First-principles data

vdW-DF-cx predicts that In2PtIrMg4 in P-6m2, hexagonal has a density of states N(E) averaged over approximately E_F ± 0.2 eV of 0.506 states/eV per atom.

MACE-MPA-0 (machine-learned potential) predicts that Sn4Ni in I4/mmm, tetragonal (under biaxial strain of +1.2% in the (001) plane) has an average volume per atom of 24.7 Å^3/atom.